Calculated properties

- gaseous Al(OEt)3, name: triethoxoaluminium: binary-encounter-Bethe (BEB) theory on G0W0 levels//ωB97X-D3(BJ) (remark: not checked against measurements) total ionisation cross section σ_ion for 12 eV electrons 0.569 Å², total ionisation cross section σ_ion for 15 eV electrons 2.69 Å², total ionisation cross section σ_ion for 20 eV electrons 8.13 Å², total ionisation cross section σ_ion for 30 eV electrons 16.4 Å², total ionisation cross section σ_ion for 50 eV electrons 23.6 Å², total ionisation cross section σ_ion for 70 eV electrons 25.4 Å²
- a-SiO2 surface at a coverage of 4.1 OH/nm², band of the O-H stretch of weakly hydrogen-bonded OH bonded to Si (one mode per cell) at the reacting site after the step O-H* + O-Ru(EtCp)* → (O)2Ru* + EtCpH (earlier: Ru(EtCp)(dmpd) binds at O-H and loses dmpd as Hdmpd; dmpd = 2,4-dimethylpentadienyl), cell covering 1.5 square nanometres: r²SCAN+rVV10 (remark: such values missed their lab check in r2SCAN+rVV10; one small patch, and a learned potential made the glass; the product may have lower forms) harmonic vibrational frequency 3794 1/cm, harmonic wavenumber with deuterium substituted for hydrogen 2762 1/cm
- N_O near the Al2O3/GaN(0001) interface, a-Al2O3 on Ga-face GaN(0001), interface 1, 1.1 Å into the a-Al2O3, 2 Al + 1 Ga neighbours: r2SCAN (remark: one site in one model; shallow levels aren't counted) stable charge state q at EF = EV (GaN) 0.00 e, q(EF = E_CBM), GaN -1 e
- baddeleyite (ZrO2), hydrogen–carbon complex (H(i)–C(O)), charge +3, on the O site with 3 Zr at 2.05 to 2.16 Å, atom: Zr with 6 O at 2.09 to 2.17 Å and 1 C at 2.24 Å, 2.2 Å from the defect: HSE06 ΔSCF on r²SCAN geometries (remark: such values missed their lab check, which had only other elements) Zr 3d BE shift vs. pristine crystal -0.12 eV